DFT results

At the HSE06 ΔSCF on r2SCAN+rVV10 geometries level, a surface Hf atom (bonded to 6 O, and to O of the adsorbate; 3.2 Å below the adsorbate-free surface's top heavy atom) beside intact adsorbed HCOOH on amorphous HfO2 with 6.7 OH per nm² (coverage 0.84 per nm²) (remark: its lab check passed, but had no case like this; one small patch, and a learned potential made the glass; at best metastable, as a reacted form is lower; less sure for a transition metal in a compound) shows a Hf 4f7/2 binding energy shift relative to the substrate peak of 0.43 eV.

According to r2SCAN ΔSCF on r2SCAN+rVV10 geometries, a Hf atom (bonded to 4 I, and to O of the surface) of intact adsorbed HfI4 on SiO₂ (amorphous, dried, strained and exposed Si, free OH: 1.4/nm²) (adsorbate coverage of 0.69 per nm²) (remark: not checked against measurements; one small patch, and a learned potential made the glass; the surface is metastable, as it has a lower form; at best metastable, as a reacted form is lower; less sure for a transition metal in a compound) has a Hf 4f7/2 BE shift from Hf with 4 bonded I neighbors in HfI₄ vapor of -0.51 eV, a Hf 4f7/2 XPS shift due to initial-state effects, relative to Hf with 4 bonded I neighbors in HfI₄ vapor of 0.10 eV and a final-state relaxation contribution to the Hf 4f7/2 chemical shift from hafnium bonded to 4 iodine atoms in the free HfI₄ molecule of -0.61 eV.